DFT results

We ran RPBE on Cu diffusion along the coincidence interface of Ru(0001) with bcc Ta(110) (6:5 lattice match, 19.5° rotation, strains of 0.2% and -1.8% in Ta) (remark: the same calculation in r2SCAN missed its lab check; an idealized interface) and found that its energy penalty for substitutional occupancy by Cu relative to its most stable state there is 0.00 eV. We ran GGA-PBEsol on Cu diffusion along the coincidence interface of Ru(0001) with Ta-terminated WC-type TaN(0001) (coincidence-site match of 16:13 surface cells, θ = 13.9°, TaN strain 2.2%, 2.2%) (remark: the same calculation in r2SCAN missed its lab check; an idealized interface) and found that its energy penalty for substitutional occupancy by Cu relative to its most stable state there is 0.00 eV. When Cu grain-boundary diffusion in fcc Rh along the Σ5 (210)[001] symmetric tilt boundary is calculated with RPBE (remark: the same calculation in r2SCAN missed its lab check), the energy penalty for substitutional occupancy by Cu relative to its most stable state there is 0.00 eV, the relative energy of the substitutional Cu–vacancy pair on Rh sites, referenced to the most stable Cu state there is 1.02 eV and the ΔE of the Cu interstitial or interstitialcy vs. the most stable Cu configuration there is 0.33 eV. We ran RPBE on Cu diffusion along the coincidence interface of Ru(0001) with TiN(001) (matched at 16:11 surface cells, rotated by 4.3°, TiN strained by 3.1% and -0.2%) (remark: the same calculation in r2SCAN missed its lab check; an idealized interface) and found that its energy penalty for substitutional occupancy by Cu relative to its most stable state there is 0.00 eV and its relative energy of the substitutional Cu–vacancy pair on Ru sites, referenced to the most stable Cu state there is 0.40 eV.